DFT results

At the rSCAN level, substitutional Sb on the Te site (Sb$_{Te}$) in Cd$_{2}$SeTe in #160 (substituted fraction x = 1/7) (remark: doubtful: it includes the strain energy of another functional's geometry) shows a substitutional energy of 1.75 eV.
At the GGA-PBEsol level, neutral Br on the Cl site (Br$_{Cl}$) in a sheet of Ti$_{2}$N$_{2}$ClBr (24-site supercell) (remark: doubtful) shows an IP of 6.21 eV.
According to GGA-PBEsol, In$_{2}$Ga$_{3}$PAs$_{4}$(100) surface in #119 (8.2 Å slab) has an EA of 3.99 eV.
According to r²SCAN, HfNbCN in #156 has a density of electronic states g(E) within roughly 0.4 eV on either side of the Fermi level of 0.171 states/eV per atom.
At the GGA-PBE level, CoAgAl$_{2}$(110) surface in #123 (6.1 Å slab) shows a density of electronic states g(E) within roughly 0.2 eV on either side of the Fermi level of 0.628 states/eV per atom and a maximum site-projected spin moment of 0.656 μ_B.
At the LDA level, the (010) surface of HfTiSi2 in P21/m (5.5 Å film) (remark: doubtful: it includes the strain energy of another functional's geometry) shows a surface formation energy of 2.22 J m⁻².
According to rSCAN, In$_{5}$SbPAs$_{3}$ in #1 (remark: doubtful: it includes the strain energy of another functional's geometry) has a mixing enthalpy with respect to C2 In$_{5}$P$_{2}$As$_{3}$ and C2 In$_{5}$Sb$_{2}$As$_{3}$ of 5.481 meV/atom.
At the non-SCC DFTB (tight binding) level, a (100) slab of stishovite (SiO$_{2}$) in #136 (6.3 Å slab) shows a surface formation energy of 0.87 J m⁻². In experiments on SiO2 (amorphous), the mean surface energy is 0.259 J/m² (296 K, surface in air, HF solution calorimetry).